Calculated properties

When a nanosheet of 1T-hafnium(IV) sulfide (1 layer) is calculated with PBE+D3(BJ), the cleaving energy is 0.4 J/m². We ran PET-OMAD-S+D3(BJ) (machine-learned potential) on a nanosheet of bismuth tellurium iodide (P3m1, No. 156) (2 layers) and found that its cleaving energy is 0.5 J/m². We ran PBE+D3(BJ) on a nanosheet of Janus SnSSe (2 layers) and found that its cleaving energy is 0.4 J/m². We ran rev-vdW-DF2 on a nanosheet of PdWO4 (Cmmm, No. 65) (1 layer) and found that its cleaving energy is 0.3 J/m². When a nanosheet of 2H-tungsten(IV) telluride (3 layers) is calculated with rev-vdW-DF2, the cleaving energy is 0.4 J/m². When a nanosheet of rhombohedral diantimony triselenide (R-3m, No. 166) (1 layer) is calculated with MACE-MPA-0+D3(BJ) (machine-learned potential), the cleaving energy is 0.4 J/m². When a sheet of BiSbTe3 (C2/m) (2 layers) is calculated with PBE+D3(BJ), the cleaving energy is 0.5 J/m². When a nanosheet of TaMoS4 (Pm, No. 6) (2 layers) is calculated with PBE+D3(BJ), the cleaving energy is 0.6 J/m². We ran r2SCAN+D3(BJ) on a sheet of 3R-MoS2 (R3m) (4 layers) and found that its cleaving energy is 0.5 J/m². We ran PET-OMAD-S+D3(BJ) (machine-learned potential) on a sheet of CdZnCl2Br2 (Cm) (2 layers) and found that its cleaving energy is 0.3 J/m². We ran PBE+D3(BJ) on a nanosheet of In5GaSe6 (Cm, No. 8) (2 layers) and found that its cleaving energy is 0.3 J/m². When a nanosheet of Zr3S4Se2 (C2/m, No. 12) (2 layers) is calculated with LDA, the cleaving energy is 0.3 J/m². We ran PBE+D3(BJ) on a nanosheet of Ta2PdS6 (C2/m, No. 12) (2 layers) and found that its cleaving energy is 0.5 J/m². We ran LDA on a nanosheet of lead(II) oxalate (P-1, No. 2) (2 layers) and found that its cleaving energy is 0.5 J/m². We ran PBE+D3(BJ) on a nanosheet of titanium disulphide (P-3m1, No. 164) (4 layers) and found that its cleaving energy is 0.6 J/m². We ran LDA on a sheet of GeBrI (P3m1) (3 layers) and found that its cleaving energy is 0.2 J/m². We ran rev-vdW-DF2 on a nanosheet of CdPSe3 (R-3, No. 148) (1 layer) and found that its cleaving energy is 0.3 J/m². When a sheet of orthorhombic GeS (Pnma) (3 layers) is calculated with LDA, the cleaving energy is 0.5 J/m². We ran LDA on a nanosheet of WSSe (R3m, No. 160) (1 layer) and found that its cleaving energy is 0.2 J/m². We ran SevenNet-0+D3(BJ) (machine-learned potential) on a sheet of PtS2 (P-3m1) (4 layers) and found that its cleaving energy is 0.6 J/m². When a sheet of WMoTe4 (C2/m) (1 layer) is calculated with rev-vdW-DF2, the cleaving energy is 0.3 J/m². When a nanosheet of CuSbPCl (P3m1, No. 156) (2 layers) is calculated with SevenNet-0+D3(BJ) (machine-learned potential), the cleaving energy is 0.6 J/m². We ran LDA on a nanosheet of MoAsBr (R3m, No. 160) (4 layers) and found that its cleaving energy is 0.8 J/m². When a nanosheet of ordered Hf0.75Ti0.25S2 (P2/m, No. 10) (2 layers) is calculated with PET-MAD-S 1.6+D3(BJ) (machine-learned potential), the cleaving energy is 0.4 J/m².